| Formula | Symmetry | System | Functional | Remark | Result |
|---|---|---|---|---|---|
| Mg3VRh4 | R-3m | - | DFT (PBEsol) | - | near-Fermi-level density of states (DOS, window half-width ≈ 0.2 eV) 0.436 states/eV per atom |
| Ag6Pd | R-3 | - | DFT (r2SCAN) | - | near-Fermi-level density of states (DOS, window half-width ≈ 0.2 eV) 0.269 states/eV per atom; G_VRH 32.10 GPa; Young's modulus (Voigt–Reuss–Hill average) 87.97 GPa; elastic stiffness constant C11 169.2 GPa; elastic stiffness constant C12 91.55 GPa; elastic stiffness constant C13 79.63 GPa |
| CuNiS2 | P63/mmc | - | PBEsol+SOC | - | near-Fermi-level density of states (DOS, window half-width ≈ 0.2 eV) 0.610 states/eV per atom |
| CuAl8 | I4/mmm | - | DFT (LDA) | - | near-Fermi-level density of states (DOS, window half-width ≈ 0.2 eV) 0.328 states/eV per atom |
| Ru2FeNiAl4 | P4mm | - | BLYP+SOC | - | near-Fermi-level density of states (DOS, window half-width ≈ 0.2 eV) 0.685 states/eV per atom; largest on-site spin moment 0.807 Bohr magnetons; maximum on-site orbital magnetic moment (absolute value) 0.060 Bohr magnetons |
| ZrNiCuSi2 | I-4m2 | - | AM05 | - | near-Fermi-level density of states (DOS, window half-width ≈ 0.2 eV) 0.275 states/eV per atom |
| Lu2AsO2 | I4/mmm | - | DFT (PBEsol) | - | near-Fermi-level density of states (DOS, window half-width ≈ 0.2 eV) 0.144 states/eV per atom; G_VRH 31.95 GPa; Young's modulus (Voigt–Reuss–Hill average) 85.31 GPa; elastic stiffness constant C11 161.1 GPa; elastic stiffness constant C12 86.27 GPa; elastic stiffness constant C13 34.64 GPa |
| Ni5Pd | P4/mmm | moments aligned ferromagnetically | DFT (LDA) | - | near-Fermi-level density of states (DOS, window half-width ≈ 0.2 eV) 1.782 states/eV per atom; electron spin polarization in an energy window around E_F -76.78 %; largest on-site spin moment 0.635 Bohr magnetons |
| Ti2ZrRuN4 | P-6m2 | in the unit cell of Ti2MoRuN4 | hybrid DFT (HSE06) | - | near-Fermi-level density of states (DOS, window half-width ≈ 0.2 eV) 0.496 states/eV per atom |
| Zr5S4 | I4/m | - | DFT (PBEsol) | - | near-Fermi-level density of states (DOS, window half-width ≈ 0.2 eV) 0.722 states/eV per atom |
| ZrCu2Sn | P63/mmc | -2.4% biaxial strain in the (0001) plane | SOGGA | - | near-Fermi-level density of states (DOS, window half-width ≈ 0.2 eV) 0.211 states/eV per atom; strain energy 17.98 meV per atom; half-trace of the in-plane stress tensor (compression negative) -7.381 GPa |
| Sc3CuO | Cmcm | pressurized to 1.5 GPa | DFT (PBEsol) | - | near-Fermi-level density of states (DOS, window half-width ≈ 0.2 eV) 0.858 states/eV per atom |
| NbNi3Te4 | P-43m | - | DFT (r2SCAN) | - | near-Fermi-level density of states (DOS, window half-width ≈ 0.2 eV) 1.138 states/eV per atom |
| SrLi2Au2Al2 | R-3m | - | DFT (r2SCAN) | - | near-Fermi-level density of states (DOS, window half-width ≈ 0.2 eV) 0.444 states/eV per atom; elastic stiffness constant C11 106.0 GPa; elastic stiffness constant C12 59.85 GPa; elastic stiffness constant C13 22.72 GPa; elastic stiffness constant C33 36.90 GPa; elastic stiffness constant C44 -1.74 GPa |
| CdCu4S5 | I-4 | in the unit cell of MnCu4S5 | DFT (r2SCAN) | - | near-Fermi-level density of states (DOS, window half-width ≈ 0.2 eV) 0.673 states/eV per atom |
| MnWC2 | P63/mmc | in the unit cell of MnWN2 | DFT (LDA) | - | near-Fermi-level density of states (DOS, window half-width ≈ 0.2 eV) 0.506 states/eV per atom; largest on-site spin moment 0.000 Bohr magnetons |
| Mn2RhAuSb2 | P-4m2 | - | hybrid DFT (HSE06) | - | near-Fermi-level density of states (DOS, window half-width ≈ 0.2 eV) 0.272 states/eV per atom; electron spin polarization in an energy window around E_F 31.60 %; largest on-site spin moment 4.310 Bohr magnetons |
| Hg2PoTe | P4/mmm | +1% strain applied along the [110] axis | r2SCAN+SOC | - | near-Fermi-level density of states (DOS, window half-width ≈ 0.2 eV) 0.563 states/eV per atom; average v_F 6.815 10⁵ m/s; strain energy 0.612 meV per atom; uniaxial stress σ (positive in tension) 0.618 GPa |
| VFeIr2 | Pmmm | - | rSCAN | doubtful | near-Fermi-level density of states (DOS, window half-width ≈ 0.2 eV) 0.744 states/eV per atom; average v_F 3.823 10⁵ m/s; electron spin polarization in an energy window around E_F -52.04 %; largest on-site spin moment 3.142 Bohr magnetons |
| Ta5V2 | R-3m | - | hybrid DFT (HSE06) | - | near-Fermi-level density of states (DOS, window half-width ≈ 0.2 eV) 1.060 states/eV per atom |
| CrAs2Se6 | R3 | +2.4% (0001) biaxial strain | r2SCAN+rVV10 | - | near-Fermi-level density of states (DOS, window half-width ≈ 0.2 eV) 0.552 states/eV per atom; electron spin polarization in an energy window around E_F 81.80 %; largest on-site spin moment 2.912 Bohr magnetons; strain energy 5.675 meV per atom; half-trace of the in-plane stress tensor (compression negative) 1.522 GPa |
| CoIr3 | Pm-3m | +1.2% (001) biaxial strain | PBEsol+SOC | - | near-Fermi-level density of states (DOS, window half-width ≈ 0.2 eV) 1.411 states/eV per atom; average v_F 3.634 10⁵ m/s |
| TaSi2 | C2/m | -2% strain applied along the [001] axis | DFT (LDA) | - | near-Fermi-level density of states (DOS, window half-width ≈ 0.2 eV) 0.569 states/eV per atom |
| PSe2 | R-3m | - | DFT (LDA) | - | near-Fermi-level density of states (DOS, window half-width ≈ 0.2 eV) 0.440 states/eV per atom |
| Ti2PSb | P63/mmc | -1% uniaxial strain along [11-20] | HSE12s | - | near-Fermi-level density of states (DOS, window half-width ≈ 0.2 eV) 0.279 states/eV per atom; strain energy 0.796 meV per atom; uniaxial stress σ (positive in tension) -1.489 GPa |
| Ir5Ag | P4/mmm | - | LAK | - | near-Fermi-level density of states (DOS, window half-width ≈ 0.2 eV) 0.844 states/eV per atom |
| CuZn7 | Fm-3m | - | WC | - | near-Fermi-level density of states (DOS, window half-width ≈ 0.2 eV) 0.309 states/eV per atom |
| Ru4IrRhSi2 | P-4m2 | in the unit cell of Fe4IrRhSi2 | hybrid DFT (HSE06) | - | near-Fermi-level density of states (DOS, window half-width ≈ 0.2 eV) 0.439 states/eV per atom; electron spin polarization in an energy window around E_F -11.48 %; largest on-site spin moment 2.023 Bohr magnetons |
| YB6 | Pm-3m | -1% (110) biaxial strain | DFT (r2SCAN) | - | near-Fermi-level density of states (DOS, window half-width ≈ 0.2 eV) 0.117 states/eV per atom; strain energy 2.046 meV per atom; half-trace of the in-plane stress tensor (compression negative) -3.279 GPa |
| Re5Ni | P4/mmm | in the unit cell of Mn5Ni | TM | - | near-Fermi-level density of states (DOS, window half-width ≈ 0.2 eV) 0.672 states/eV per atom |
| W2FeB2 | P4/mbm | +1.5% strain applied along the [001] axis | DFT (PBEsol) | - | near-Fermi-level density of states (DOS, window half-width ≈ 0.2 eV) 0.520 states/eV per atom; electron spin polarization in an energy window around E_F -44.99 %; largest on-site spin moment 1.498 Bohr magnetons; orbital part of the moment on the most strongly magnetic element 0.105 Bohr magnetons; strain energy 2.423 meV per atom; uniaxial stress σ (positive in tension) 4.756 GPa |
| V5W2 | R-3m | - | AM05 | - | near-Fermi-level density of states (DOS, window half-width ≈ 0.2 eV) 1.236 states/eV per atom |